Computed values

Sr$_2$PtCu (P6$_3$/mmc, No. 194), +3% equibiaxial strain in (0001) by CHGNet 0.3.0 (machine-learned potential) -> energy relative to the unstrained cell 12.71 meV/atom, mean in-plane stress, positive in tension 2.151 GPa
AlGa$_4$NP$_4$ (R3m, No. 160), ε$_{biax}$ = -4.5% in the (0001) plane, all other strains zero by DFT (LDA) -> energy relative to the unstrained cell 58.56 meV/atom, mean in-plane stress, positive in tension -12.78 GPa
tetrataenite (NiFe), ε = +3% along [100], all other strain components zero by MACE-MPA-0 (machine-learned potential) (remark: not the ground state) -> energy relative to the unstrained cell 9.136 meV/atom, uniaxial stress, positive in tension 8.146 GPa
O1-NiO$_2$, under uniaxial strain of -0.8% in the [1$\bar{1}$00] direction by r²SCAN+rVV10 -> energy relative to the unstrained cell 0.737 meV/atom, uniaxial stress, positive in tension -2.893 GPa
ZrNbFe$_2$P$_2$ (Pmn2$_1$, No. 31), under +4.5% shear between [001] and [010] by DFT-PBEsol -> energy relative to the unstrained cell 12.51 meV/atom, shear stress 6.802 GPa
Ta$_7$Mo (P4/mmm, No. 123), +2% equibiaxial strain in (001) by DFT-PBEsol (remark: doubtful) -> energy relative to the unstrained cell 10.49 meV/atom
Sn$_3$SeTe$_2$ (I4/mmm, No. 139), under uniaxial strain of +1.5% in the [001] direction by DFT-r2SCAN -> energy relative to the unstrained cell 2.466 meV/atom, uniaxial stress, positive in tension 1.693 GPa
antifluorite K$_2$OsBr$_6$, under uniaxial strain of -2% in the [111] direction by MACE-MPA-0 (machine-learned potential) -> energy relative to the unstrained cell 0.618 meV/atom, uniaxial stress, positive in tension -0.299 GPa
stannite Cu$_2$HgGeS$_4$, +2% equibiaxial strain in (100) by DFT-PBEsol -> energy relative to the unstrained cell 3.557 meV/atom, mean in-plane stress, positive in tension 1.496 GPa
ordered K$_{0.5}$Li$_{0.5}$NbS$_3$ (R3, No. 146), ε$_{biax}$ = +3% in the (10$\bar{1}$0) plane, all other strains zero by MACE-MPA-0 (machine-learned potential) -> energy relative to the unstrained cell 6.522 meV/atom, mean in-plane stress, positive in tension 1.215 GPa
2H delafossite CuGaO$_2$, ε = +2% along [0001], all other strain components zero by MACE-MPA-0 (machine-learned potential) -> energy relative to the unstrained cell 5.414 meV/atom, uniaxial stress, positive in tension 7.401 GPa
MgSc$_2$Fe (P4/mmm, No. 123), ε$_{biax}$ = +2% in the (001) plane, all other strains zero by SevenNet-0 (machine-learned potential) -> energy relative to the unstrained cell 9.000 meV/atom, mean in-plane stress, positive in tension 3.544 GPa